{"formula": "low-density a-InGaZnO4 (ρ = 5.24 g/cm³)", "case": "Ga atom (bonded to 4 O at 1.83 to 1.93 Å), quenched structure 8, no defects", "xc": "r2SCAN with semicore states", "remark": "such values missed their lab check; a learned potential made the glass", "quadrupole coupling C_Q of ⁷¹Ga [MHz]": -12.3}